1. ZrSe2 (#166): PET-MAD-S 1.6+D3(BJ) (machine-learned potential) elastic constant C44 5.98 GPa, VRH Poisson's ratio 0.265
2. TiVC (I-42d): r2SCAN E_form -0.7 eV atom⁻¹
3. GaIn3TeSe3 (#8), S incorporated on the Te sublattice (next to 3 In), 1/6 substitution: r²SCAN+D3(BJ) lattice parameter a 6.949 Å, lattice constant b 4.012 Å, unit-cell parameter c 33.88 Å, ⟨d_NN⟩ (dopant site, 3-fold coordination) 2.511 Å, lattice volume change on a per-atom basis -1.110 %
4. Sn2La5Ge(010) (#55), slab thickness = 6.3 Å: r2SCAN electron work function 2.5 eV
5. GaInBaO4 (#74): r2SCAN (remark: doubtful: the cell and its end members may not have kept one structure) mixing energy relative to BaIn2O4 and BaGa2O4 in the Fd-3m structure -0.363 meV per atom
6. NiSnBi (R-3m), (11-20) surface, 6.4 Å film: LDA (remark: doubtful) DOS within ~0.2 eV of E_F 0.723 states/eV per atom
7. Cu7Ag2(11-20) (#162), slab thickness = 9.1 Å: BEEF-vdW (remark: doubtful: it includes the strain energy of another functional's geometry) surface energy γ 1.1 J/m^2
8. Ga2IrCr (#225), Ge incorporated on the Ga sublattice, 1/16 substitution: r2SCAN substitution energy E_sub 0.9 eV